DFT results

With DD-PBE0, we obtain for H_i defect in amorphous In-Zn oxide, cation ratio In:Zn = 5:1 (remark: a learned potential made the glass; the activation energy is too high, to judge by measurements) a σ(Em) for long-range migration from the deepest site, over samples, q = +1 of 0.14 eV. Calculations on H interstitial in amorphous In-Ga-Zn-O (In:Ga:Zn = 2:1:1) with HSE06 (relaxed in HSE06) (remark: a learned potential made the glass; the activation energy is too high, to judge by measurements) yield a σ(Em) for long-range migration from the deepest site, over samples, q = +1 of 0.20 eV. Calculations on V_O defect in amorphous In-Ga-Zn oxide, In/Ga/Zn = 10/1/1 with HSE (remark: a learned potential made the glass; not checked against measurements) yield a σ(Em) for long-range migration from the deepest site, over samples, q = +2 of 0.10 eV. Calculations on V_O in a-In2O3 with DD-PBE0 (remark: a learned potential made the glass; not checked against measurements) yield a σ(Em) for long-range migration from the deepest site, over samples, q = +2 of 0.20 eV. Calculations on an O vacancy in amorphous In-Ga-Zn oxide (In:Ga:Zn = 1:3:6) with HSE06 (relaxed in HSE06) (remark: a learned potential made the glass; not checked against measurements) yield a σ(Em) for long-range migration from the deepest site, over samples, q = +2 of 0.31 eV. Calculations on interstitial H in amorphous Ga-Zn oxide (Ga:Zn = 2:1) with HSE (remark: a learned potential made the glass; the activation energy is too high, to judge by measurements) yield a σ(Em) for long-range migration from the deepest site, over samples, q = +1 of 0.11 eV. With r²SCAN, we obtain for H_i in a-InGaZnO4 (quench rate 270 K/ps) (remark: a learned potential made the glass; the activation energy is too high, to judge by measurements) a σ(Em) for long-range migration from the deepest site, over samples, q = +1 of 0.17 eV. Calculations on V_O defect in amorphous In-Ga-Zn oxide, In/Ga/Zn = 2/3/1 with HSE06 (relaxed in HSE06) (remark: a learned potential made the glass; not checked against measurements) yield a σ(Em) for long-range migration from the deepest site, over samples, q = +2 of 0.27 eV. With HSE06 (relaxed in HSE06), we obtain for V_O defect in amorphous In-Ga-Zn oxide, In/Ga/Zn = 5/1/3 (remark: a learned potential made the glass; not checked against measurements) a σ(Em) for long-range migration from the deepest site, over samples, q = +2 of 0.19 eV. With HSE, we obtain for O vacancy in amorphous In–Zn–O with a cation ratio In:Zn of 1:5 (remark: a learned potential made the glass; not checked against measurements) a σ(Em) for long-range migration from the deepest site, over samples, q = +2 of 0.25 eV. With HISS, we obtain for O vacancy in amorphous Ga–Zn–O with a cation ratio Ga:Zn of 5:1 (remark: a learned potential made the glass; not checked against measurements) a σ(Em) for long-range migration from the deepest site, over samples, q = +2 of 0.29 eV. With DD-PBE0, we obtain for V_O defect in amorphous In-Ga-Zn oxide, In/Ga/Zn = 5/1/6 (remark: a learned potential made the glass; not checked against measurements) a σ(Em) for long-range migration from the deepest site, over samples, q = +2 of 0.19 eV. With HISS, we obtain for H interstitial in amorphous In-Ga-Zn-O (In:Ga:Zn = 1:4:1) (remark: a learned potential made the glass; the activation energy is too high, to judge by measurements) a σ(Em) for long-range migration from the deepest site, over samples, q = +1 of 0.12 eV. With HSE, we obtain for V_O defect in amorphous In-Ga-Zn oxide, In/Ga/Zn = 3/1/1 (remark: a learned potential made the glass; not checked against measurements) a σ(Em) for long-range migration from the deepest site, over samples, q = +2 of 0.36 eV. With HISS, we obtain for H interstitial in amorphous In-Ga-Zn-O (In:Ga:Zn = 4:1:1) (remark: a learned potential made the glass; the activation energy is too high, to judge by measurements) a σ(Em) for long-range migration from the deepest site, over samples, q = +1 of 0.28 eV. With HSE, we obtain for H_i defect in amorphous In-Zn oxide, cation ratio In:Zn = 1:3 (remark: a learned potential made the glass; the activation energy is too high, to judge by measurements) a σ(Em) for long-range migration from the deepest site, over samples, q = +1 of 0.16 eV. With HSE, we obtain for H_i defect in amorphous Ga-Zn oxide, cation ratio Ga:Zn = 1:2 (remark: a learned potential made the glass; the activation energy is too high, to judge by measurements) a σ(Em) for long-range migration from the deepest site, over samples, q = +1 of 0.12 eV. With r²SCAN, we obtain for V_O defect in amorphous In-Ga-Zn oxide, In/Ga/Zn = 3/1/2 (remark: a learned potential made the glass; not checked against measurements) a σ(Em) for long-range migration from the deepest site, over samples, q = +2 of 0.15 eV.